First-principles data

Within r2SCAN, Ti₃Rh₄In in No. 166 is found to have a real part of the relative permittivity at 633 nm of 7.2 and an imaginary part of the dielectric constant at a wavelength of 633 nm of 17. MgCu₄Zn₃ in No. 123 was studied in r2SCAN, where its real part of the relative permittivity at 633 nm equals -11 and its imaginary part of the dielectric constant at a wavelength of 633 nm equals 2.2.